Simulation summary

Task: estimate the DD-PBE0 on HSE06 geometries result for a pair made of magnesium substituting for aluminum and a missing aluminum atom in corundum (Al2O3) (charge -1, spin 1/2, about C1 symmetry, nucleus: Al with 6 O at 1.82 to 1.99 Å, 1.92 Å from the atom with the most spin) (remark: the ground state is unsure).
Answer: e²qQ/h of ²⁷Al 3.28 MHz and Voronoi spin population of the atom -0.007 electrons